Calculated properties

Crystal & Space group & Method & Result \\
\hline
GaPd$_{3}$Mg$_{6}$ & Cmc2$_{1}$, #36 & r2SCAN & average Bader charge of Mg 1.48 e; average Bader charge of Pd -2.41 e; average Bader charge of Ga -1.67 e \\
BaAlSbSe4 & P21/m & r2SCAN+rVV10 & B/G 1.90; speed of sound (longitudinal) 2.79 km/s; transverse acoustic velocity 1.55 km/s; average sound speed v$_{avg}$ 1.73 km/s; Debye temperature 167 K; minimum phonon thermal conductivity 0.34 W/m-K \\
V$_{2}$Ba$_{3}$O$_{7}$ & I4/mmm, #139 & r2SCAN+U shifted to the HSE06 gap & calculated energy difference ΔE (absorption onset minus band gap) 1.55 eV; photon energy at which the direct absorption coefficient reaches 10 μm⁻¹ 3.84 eV; optical absorption coefficient for vertical transitions at a wavelength of 589 nm 0.00 per μm; ideal solar conversion efficiency of a 0.5 micron thick PV cell without phonon-assisted absorption 3.0 % \\
VTe4 & P4/mcc & r2SCAN+rVV10 shifted to the HSE06 gap & n$_{∞}$ 5.55; optical permittivity ε$_{opt}$ 30.8; n at 589 nm 4.83; long-wavelength Δn 2.709; double refraction for 589 nm light 1.372; photon energy at which the direct absorption coefficient reaches 1 μm⁻¹ 0.64 eV \\
BiTiHfAs & P$\bar{6}$m2, #187 & r2SCAN & ⟨ε$_{2}$^inter⟩ (800–2500 nm) 33 \\
RbAg2ReBr8 & P-1 & r2SCAN+rVV10 & average Bader charge of Rb 0.86 e; average Bader charge of Ag 0.58 e; average Bader charge of Re 1.48 e; average Bader charge of Br -0.44 e \\
CuZrHf & P4/mmm, #123 & r2SCAN & average volume per atom 19 Å^3/atom \\
CsRb2AlBi2 & Ibam & r2SCAN+rVV10 shifted to the HSE06 gap & refractive index along the a axis at 589 nm 3.10; n (E ∥ b, λ = 589 nm) 2.97; real part of the refractive index for E ∥ c at 589 nm 3.49 \\